Computed values

Calculations on a (10-10)-oriented surface of hexagonal ScAgGe [P-62m] (3.9 Å film) with r2SCAN yield an E_surf of 1.43 J/m2.

Calculations on a (11-20)-oriented surface of WC-type niobium mononitride (5.9 Å film) with PBEsol yield an E_surf of 3.17 J/m2.